Calculated properties

* (100) monoclinic MnAu2Ag6 surface (C2/m, No. 12), 11.7 Å thin film: HSE06 DOS near EF (about ±0.2 eV) 0.267 states/eV per atom, spin polarisation in the vicinity of the Fermi level -2.93 %, maximum spin magnetic moment on a single atom 4.558 μ_B
* (100) orthorhombic YCuO3 surface (Pnma, No. 62), 9.3 Å thin film: r2SCAN electron affinity (EA) 5.60 eV
* trigonal Sc3UCo6Ge2 (P3m1, No. 156), silicon atom occupying a germanium lattice site (Si_Ge) (site 1 of 2), Si doping level: 16.7%: r2SCAN unit-cell edge length a 5.041 Å, lattice parameter c 7.547 Å, mean dopant–neighbour distance over the 6 closest atoms 2.376 Å, volume change per atom -0.509 %
* trigonal HfWNbC3 (P3m1, No. 156): SCAN DOS near EF (about ±0.4 eV) 0.325 states/eV per atom
* Fe2Ge8As3P5 (P1): r2SCAN+rVV10 (remark: doubtful) Im(ñ) at 589 nm 1.065
* (001) orthorhombic ZrInSn surface (Cmcm, No. 63), 4.2 Å thin film: HSEsol (remark: doubtful: it includes the strain energy of another functional's geometry) surface energy 1.20 J/m2
* cubic MnCo2Sn (Fm-3m, No. 225): PBEsol+DMFT maximum long-time d-shell magnetic moment in the paramagnetic phase 3.511 μ_B, largest instantaneous d-electron local moment 3.668 μ_B
* (110) cubic PtCuAl surface (F-43m, No. 216), 8.2 Å thin film: PBEsol surface energy 1.37 J/m2
* trigonal CdZn5O6 (P31m, No. 157), neutral cadmium on the zinc site (Cd_Zn) (site 1 of 2), supercell size: 36 atoms, reference: pure elements: HSE06 (remark: doubtful: it includes the strain energy of another functional's geometry) ΔEf 1.57 eV
* tetragonal YPt2Cu (P4/mmm, No. 123), neutral hydrogen interstitial defect (H_i), 32-atom simulation cell: r2SCAN+D3(BJ) DOS near EF (about ±0.4 eV) 0.188 states/eV per atom
* monoclinic HgZn2Te3 (Pm, No. 6), neutral tellurium self-interstitial (Te_i), 24-atom simulation cell: r2SCAN+D3(BJ)-ATM+SOC calculated largest spacing between adjacent energy levels near the Fermi level 0.768 eV, calculated E_LUMO − E_HOMO 0.768 eV
* L12 Cu3Zn, lithium atom occupying a copper lattice site (Li_Cu), 1 out of 24: SevenNet-l3i5 (machine-learned potential) substitution energy -0.27 eV
* (100) β-AgGaO2 surface, 8.2 Å thin film: r2SCAN average nearest-neighbor distance 1.902 Å, distance between the top and bottom atomic planes of the slab 6.997 Å, smallest interatomic separation 1.773 Å
* tetragonal Cu2ZnBr4 (I-42m, No. 121): MACE-MPA-0 (machine-learned potential) bulk modulus 19 GPa
* (100) tetragonal ordered Cd0.2Zn0.8S0.2Se0.8 surface (I-4m2, No. 119), 8.0 Å thin film: LDA (remark: doubtful: it includes the strain energy of another functional's geometry) surface energy 0.50 J/m2
* orthorhombic Cs2CaCl2IBr (Cmcm, No. 63): r2SCAN calculated energy band gap 4.93 eV